non-crystalline In–Ga–Zn oxide with [In]:[Ga]:[Zn] = 1:4:1, O atom (bonded to 2 Ga and 1 Zn; 3.78 Å from the defect) at an O vacancy (charge +2; the missing O was bonded to 1 In and 2 Ga; nearest metals Ga at 2.1 Å, Ga at 2.3 Å, Ga at 2.5 Å, In at 2.9 Å and Ga at 2.9 Å) by r²SCAN (remark: not checked against measurements; a learned potential made the glass; without the cell's charged background, about 0.2 eV higher per unit of positive charge; with the core hole its sign may differ) => initial-state O 1s binding-energy shift (relative to its element's mean in the defect-free film) -0.21 eV, initial-state O 1s binding-energy shift (relative to the same atom without the defect) -0.11 eV
amorphous form of InGaZnO4, O atom (bonded to 3 In and 1 Ga; 3.13 Å from the defect) at interstitial H (charge -1; as H on metal; nearest metals Zn at 1.7 Å, Ga at 1.7 Å, Ga at 3.1 Å, In at 3.4 Å and In at 3.4 Å) by r²SCAN (remark: not checked against measurements; a learned potential made the glass; usually not the lowest form at this charge; includes a lasting rearrangement of the glass; without the cell's charged background, about 0.2 eV higher per unit of positive charge; with the core hole its sign may differ) => initial-state O 1s binding-energy shift (relative to its element's mean in the defect-free film) 0.20 eV, initial-state O 1s binding-energy shift (relative to the same atom without the defect) -0.09 eV
non-crystalline In–Ga–Zn oxide with [In]:[Ga]:[Zn] = 3:1:1, O atom (of a hydroxyl; neighbours Ga at 1.90 Å (which has 4 O), Zn at 2.00 Å (4 O); H at 0.974 Å; 0.97 Å from the defect) at interstitial H (charge -1; as a hydroxyl; nearest metals Ga at 2.4 Å, Zn at 2.7 Å, Ga at 2.8 Å, Zn at 2.8 Å and Zn at 3.0 Å) by r²SCAN (remark: not checked against measurements; a learned potential made the glass; it may ionize in a larger cell; metals trap two of the electrons, and in HSE06 such forms are almost never as stable as charge +1; includes a lasting rearrangement of the glass; without the cell's charged background, about 0.2 eV higher per unit of positive charge; with the core hole its sign may differ) => initial-state O 1s binding-energy shift (relative to its element's mean in the defect-free film) 0.65 eV, initial-state O 1s binding-energy shift (relative to the same atom without the defect) 0.65 eV
In-Zn-O in the amorphous phase (In:Zn at. ratio 1:3), O atom (neighbours Zn at 2.05 Å (which has 4 O), Zn at 2.05 Å (4 O), Zn at 2.13 Å (3 O), In at 2.16 Å (5 O); 1.91 Å from the defect) at an O vacancy (charge 0; the missing O was bonded to 1 In and 3 Zn; nearest metals Zn at 1.4 Å, Zn at 1.8 Å, In at 2.0 Å, Zn at 2.5 Å and Zn at 3.1 Å) by r²SCAN (remark: not checked against measurements; a learned potential made the glass; the structure isn't a minimum in HSE06; with the core hole its sign may differ) => initial-state O 1s binding-energy shift (relative to its element's mean in the defect-free film) 0.20 eV, initial-state O 1s binding-energy shift (relative to the same atom without the defect) 0.27 eV
non-crystalline In–Ga–Zn oxide with [In]:[Ga]:[Zn] = 1:2:1, O atom (bonded to 1 In and 2 Ga; 3.87 Å from the defect) at interstitial H (charge +1; as a hydroxyl; nearest metals Zn at 2.4 Å, In at 2.6 Å, In at 2.6 Å, Ga at 2.9 Å and Ga at 3.0 Å) by r²SCAN (remark: not checked against measurements; a learned potential made the glass; without the cell's charged background, about 0.2 eV higher per unit of positive charge; with the core hole its sign may differ) => initial-state O 1s binding-energy shift (relative to its element's mean in the defect-free film) 0.22 eV, initial-state O 1s binding-energy shift (relative to the same atom without the defect) 0.25 eV
In-Ga-O in the amorphous phase (In:Ga at. ratio 1:1), O atom (bonded to 2 In and 1 Ga; to 3 In and 1 Ga without the defect; 3.96 Å from the defect) at interstitial H (charge -1; as a hydroxyl; nearest metals In at 2.4 Å, Ga at 2.5 Å, In at 2.5 Å, In at 2.7 Å and Ga at 3.0 Å) by r²SCAN (remark: not checked against measurements; a learned potential made the glass; metals trap two of the electrons, and in HSE06 such forms are almost never as stable as charge +1; includes a lasting rearrangement of the glass; without the cell's charged background, about 0.2 eV higher per unit of positive charge; with the core hole its sign may differ) => initial-state O 1s binding-energy shift (relative to its element's mean in the defect-free film) -0.18 eV, initial-state O 1s binding-energy shift (relative to the same atom without the defect) -0.45 eV
non-crystalline In–Ga–Zn oxide with [In]:[Ga]:[Zn] = 2:2:1, O atom (bonded to 2 In and 1 Ga; 2.74 Å from the defect) at interstitial H (charge -1; as a hydroxyl; nearest metals Zn at 2.5 Å, In at 2.6 Å, In at 2.6 Å, Zn at 2.9 Å and Ga at 3.0 Å) by r²SCAN (remark: not checked against measurements; a learned potential made the glass; metals trap two of the electrons, and in HSE06 such forms are almost never as stable as charge +1; includes a lasting rearrangement of the glass; without the cell's charged background, about 0.2 eV higher per unit of positive charge; with the core hole its sign may differ) => initial-state O 1s binding-energy shift (relative to its element's mean in the defect-free film) -0.29 eV, initial-state O 1s binding-energy shift (relative to the same atom without the defect) -0.01 eV
non-crystalline In–Ga–Zn oxide with [In]:[Ga]:[Zn] = 2:1:1, O atom (bonded to 2 In and 2 Zn; 3.73 Å from the defect) at an O vacancy (charge 0; the missing O was bonded to 1 In, 1 Ga and 1 Zn; nearest metals Ga at 1.5 Å, In at 1.7 Å, Zn at 2.0 Å, Ga at 3.1 Å and Zn at 3.5 Å) by r²SCAN (remark: not checked against measurements; a learned potential made the glass; with the core hole its sign may differ) => initial-state O 1s binding-energy shift (relative to its element's mean in the defect-free film) -0.05 eV, initial-state O 1s binding-energy shift (relative to the same atom without the defect) -0.17 eV
In-Zn-O in the amorphous phase (In:Zn at. ratio 2:1), O atom (of a hydroxyl; neighbours Zn at 2.05 Å (which has 4 O), In at 2.21 Å (6 O), Zn at 2.30 Å (5 O); H at 0.996 Å; 1.0 Å from the defect) at interstitial H (charge +1; as a hydroxyl; nearest metals Zn at 2.4 Å, In at 2.7 Å, In at 2.7 Å, Zn at 2.8 Å and In at 2.9 Å) by r²SCAN (remark: not checked against measurements; a learned potential made the glass; includes a lasting rearrangement of the glass; without the cell's charged background, about 0.2 eV higher per unit of positive charge; with the core hole its sign may differ) => initial-state O 1s binding-energy shift (relative to its element's mean in the defect-free film) 0.65 eV, initial-state O 1s binding-energy shift (relative to the same atom without the defect) 0.58 eV
amorphous In-Ga-Zn oxide (In:Ga:Zn = 10:1:1), O atom (bonded to 2 In and 1 Ga; 2.28 Å from the defect) at interstitial H (charge +1; as a hydroxyl; nearest metals In at 2.5 Å, In at 2.7 Å, Ga at 2.7 Å, In at 2.8 Å and In at 2.9 Å) by r²SCAN (remark: not checked against measurements; a learned potential made the glass; includes a lasting rearrangement of the glass; without the cell's charged background, about 0.2 eV higher per unit of positive charge; with the core hole its sign may differ) => initial-state O 1s binding-energy shift (relative to its element's mean in the defect-free film) -0.10 eV, initial-state O 1s binding-energy shift (relative to the same atom without the defect) 0.39 eV
Ga-Zn-O in the amorphous phase (Ga:Zn at. ratio 1:5), O atom (bonded to 1 Ga and 2 Zn; 3.94 Å from the defect) at interstitial H (charge -1; as H on metal; nearest metals Ga at 1.6 Å, Zn at 2.0 Å, Zn at 2.8 Å, Zn at 2.9 Å and Zn at 3.1 Å) by r²SCAN (remark: not checked against measurements; a learned potential made the glass; usually not the lowest form at this charge; includes a lasting rearrangement of the glass; without the cell's charged background, about 0.2 eV higher per unit of positive charge; with the core hole its sign may differ) => initial-state O 1s binding-energy shift (relative to its element's mean in the defect-free film) -0.12 eV, initial-state O 1s binding-energy shift (relative to the same atom without the defect) 0.04 eV
non-crystalline In–Ga–Zn oxide with [In]:[Ga]:[Zn] = 1:1:4, O atom (bonded to 4 Zn; 3.21 Å from the defect) at interstitial H (charge -1; as a hydroxyl; nearest metals Ga at 2.4 Å, Zn at 2.5 Å, Zn at 2.6 Å, Ga at 2.8 Å and Ga at 3.0 Å) by r²SCAN (remark: not checked against measurements; a learned potential made the glass; it may ionize in a larger cell; metals trap two of the electrons, and in HSE06 such forms are almost never as stable as charge +1; without the cell's charged background, about 0.2 eV higher per unit of positive charge; with the core hole its sign may differ) => initial-state O 1s binding-energy shift (relative to its element's mean in the defect-free film) -0.03 eV, initial-state O 1s binding-energy shift (relative to the same atom without the defect) -0.05 eV
non-crystalline In–Ga–Zn oxide with [In]:[Ga]:[Zn] = 1:1:2, O atom (bonded to 1 In, 1 Ga and 1 Zn; 2.36 Å from the defect) at an O vacancy holding two H (charge 0; as two H on metals; the missing O was bonded to 1 In, 1 Ga and 2 Zn; nearest metals In at 1.9 Å, Zn at 2.4 Å, Zn at 2.4 Å, Ga at 2.7 Å and Zn at 3.4 Å) by r²SCAN (remark: not checked against measurements; a learned potential made the glass; includes a lasting rearrangement of the glass; with the core hole its sign may differ) => initial-state O 1s binding-energy shift (relative to its element's mean in the defect-free film) 0.03 eV, initial-state O 1s binding-energy shift (relative to the same atom without the defect) -0.33 eV
amorphous In-Ga-Zn oxide (In:Ga:Zn = 4:1:1), O atom (bonded to 3 In; 2.77 Å from the defect) at an O vacancy holding one H (charge -1; as H on metal; the missing O was bonded to 3 In and 1 Zn; nearest metals Ga at 1.7 Å, In at 1.7 Å, In at 2.5 Å, In at 2.9 Å and Zn at 3.2 Å) by r²SCAN (remark: not checked against measurements; a learned potential made the glass; metals trap two of the electrons, and in HSE06 such forms are almost never as stable as charge +1; without the cell's charged background, about 0.2 eV higher per unit of positive charge; with the core hole its sign may differ) => initial-state O 1s binding-energy shift (relative to its element's mean in the defect-free film) -0.71 eV, initial-state O 1s binding-energy shift (relative to the same atom without the defect) -0.03 eV
amorphous form of In2O3, O atom (bonded to 3 In; 3.15 Å from the defect) at interstitial H (charge +1; as a hydroxyl; nearest metals In at 2.4 Å, In at 2.4 Å, In at 2.8 Å, In at 2.9 Å and In at 3.3 Å) by r²SCAN (remark: not checked against measurements; a learned potential made the glass; without the cell's charged background, about 0.2 eV higher per unit of positive charge; with the core hole its sign may differ) => initial-state O 1s binding-energy shift (relative to its element's mean in the defect-free film) -0.25 eV, initial-state O 1s binding-energy shift (relative to the same atom without the defect) 0.28 eV
non-crystalline In–Ga–Zn oxide with [In]:[Ga]:[Zn] = 3:1:2, O atom (bonded to 3 In and 1 Zn; 4.00 Å from the defect) at an O vacancy (charge +2; the missing O was bonded to 2 In and 1 Ga; nearest metals In at 2.2 Å, In at 2.5 Å, Ga at 3.0 Å, Ga at 3.1 Å and In at 3.3 Å) by r²SCAN (remark: not checked against measurements; a learned potential made the glass; includes a lasting rearrangement of the glass; without the cell's charged background, about 0.2 eV higher per unit of positive charge; with the core hole its sign may differ) => initial-state O 1s binding-energy shift (relative to its element's mean in the defect-free film) 0.06 eV, initial-state O 1s binding-energy shift (relative to the same atom without the defect) 0.05 eV
amorphous In-Ga-Zn oxide (In:Ga:Zn = 2:3:1), O atom (of a hydroxyl; neighbours Ga at 2.02 Å (which has 5 O), Ga at 2.06 Å (5 O), Zn at 2.06 Å (5 O); H at 0.985 Å; 0.98 Å from the defect) at interstitial H (charge +1; as a hydroxyl; nearest metals Ga at 2.6 Å, Zn at 2.6 Å, Ga at 2.6 Å, Ga at 2.9 Å and Ga at 3.3 Å) by r²SCAN (remark: not checked against measurements; a learned potential made the glass; without the cell's charged background, about 0.2 eV higher per unit of positive charge; with the core hole its sign may differ) => initial-state O 1s binding-energy shift (relative to its element's mean in the defect-free film) 0.90 eV, initial-state O 1s binding-energy shift (relative to the same atom without the defect) 1.32 eV
amorphous Ga2O3, O atom (neighbours Ga at 1.77 Å (which has 4 O), Ga at 1.94 Å (3 O), Ga at 1.95 Å (6 O); 3.23 Å from the defect) at an O vacancy (charge 0; the missing O was bonded to 3 Ga; nearest metals Ga at 1.7 Å, Ga at 1.9 Å, Ga at 3.1 Å, Ga at 3.2 Å and Ga at 3.7 Å) by r²SCAN (remark: not checked against measurements; a learned potential made the glass; includes a lasting rearrangement of the glass; with the core hole its sign may differ) => initial-state O 1s binding-energy shift (relative to its element's mean in the defect-free film) -0.77 eV, initial-state O 1s binding-energy shift (relative to the same atom without the defect) -0.75 eV
Ga-Zn-O in the amorphous phase (Ga:Zn at. ratio 5:1), O atom (bonded to 3 Ga; 3.37 Å from the defect) at an O vacancy holding two H (charge 0; as two H on metals; the missing O was bonded to 2 Ga and 2 Zn; nearest metals Zn at 1.8 Å, Ga at 2.0 Å, Ga at 2.1 Å, Zn at 2.3 Å and Ga at 3.3 Å) by r²SCAN (remark: not checked against measurements; a learned potential made the glass; with the core hole its sign may differ) => initial-state O 1s binding-energy shift (relative to its element's mean in the defect-free film) -0.08 eV, initial-state O 1s binding-energy shift (relative to the same atom without the defect) 0.12 eV
non-crystalline In–Ga–Zn oxide with [In]:[Ga]:[Zn] = 5:1:6, O atom (bonded to 2 In and 1 Ga; 3.64 Å from the defect) at an O vacancy holding one H (charge +1; as H on metal; the missing O was bonded to 4 In; nearest metals In at 1.9 Å, In at 2.3 Å, In at 2.3 Å, In at 2.4 Å and In at 3.8 Å) by r²SCAN (remark: not checked against measurements; a learned potential made the glass; without the cell's charged background, about 0.2 eV higher per unit of positive charge; with the core hole its sign may differ) => initial-state O 1s binding-energy shift (relative to its element's mean in the defect-free film) -0.05 eV, initial-state O 1s binding-energy shift (relative to the same atom without the defect) -0.25 eV
non-crystalline In–Ga–Zn oxide with [In]:[Ga]:[Zn] = 1:3:2, O atom (bonded to 3 Ga; 2.62 Å from the defect) at an O vacancy holding one H (charge +1; as H on metal; the missing O was bonded to 3 Ga; nearest metals Ga at 1.7 Å, Ga at 2.0 Å, Ga at 2.2 Å, Ga at 3.5 Å and Ga at 3.5 Å) by r²SCAN (remark: not checked against measurements; a learned potential made the glass; without the cell's charged background, about 0.2 eV higher per unit of positive charge; with the core hole its sign may differ) => initial-state O 1s binding-energy shift (relative to its element's mean in the defect-free film) 0.19 eV, initial-state O 1s binding-energy shift (relative to the same atom without the defect) 0.26 eV
non-crystalline In–Ga–Zn oxide with [In]:[Ga]:[Zn] = 1:3:6, O atom (bonded to 1 Ga and 3 Zn; 2.85 Å from the defect) at an O vacancy (charge 0; the missing O was bonded to 1 In, 2 Ga and 1 Zn; nearest metals Ga at 1.7 Å, Ga at 1.7 Å, Zn at 1.8 Å, In at 2.7 Å and Ga at 3.2 Å) by r²SCAN (remark: not checked against measurements; a learned potential made the glass; with the core hole its sign may differ) => initial-state O 1s binding-energy shift (relative to its element's mean in the defect-free film) 0.57 eV, initial-state O 1s binding-energy shift (relative to the same atom without the defect) 0.04 eV
In-Ga-O in the amorphous phase (In:Ga at. ratio 3:1), O atom (bonded to 4 In; 2.91 Å from the defect) at an O vacancy holding one H (charge +1; as H on metal; the missing O was bonded to 2 In and 2 Ga; nearest metals Ga at 2.0 Å, In at 2.1 Å, Ga at 2.3 Å, In at 2.7 Å and Ga at 3.3 Å) by r²SCAN (remark: not checked against measurements; a learned potential made the glass; without the cell's charged background, about 0.2 eV higher per unit of positive charge; with the core hole its sign may differ) => initial-state O 1s binding-energy shift (relative to its element's mean in the defect-free film) 0.30 eV, initial-state O 1s binding-energy shift (relative to the same atom without the defect) 0.11 eV